| Compound | Case | Theory | Remark | Result |
|---|---|---|---|---|
| isolated Mo adatom on strained Ti(0001) (in-plane εxx = εyy = −3%) | - | transition-state theory on r2SCAN+rVV10 | not checked against measurements; probably depends on the cell's size; functionals disagree on its spin; the clean slab's structure differs between functionals; the prefactor is assumed, and may be tenfold off; only a scale, as the barrier is under 3 kT | per-path rate constant for hopping in the lowest-barrier direction at 25 °C 1.3e+12 s⁻¹; per-path rate constant for hopping in the lowest-barrier direction at 100 °C 2.2e+12 s⁻¹; per-path rate constant for hopping in the lowest-barrier direction at 250 °C 4.5e+12 s⁻¹; per-path rate constant for hopping in the lowest-barrier direction at 400 °C 7e+12 s⁻¹ |
| chlorine-doped c-SrTiO₃ (Pm-3m) (Cl on 2.08% of O sites, 1.0×10²¹ Cl atoms per cm³) | neutral dopants on a regular lattice, r2SCAN cell of the dopant-free crystal, SOC off | LAK on r2SCAN geometries | not checked against measurements; forms that distort the whole host were lower | Fermi energy above the conduction band edge for jellium doping of the pure host to the same electron density 0.149 eV |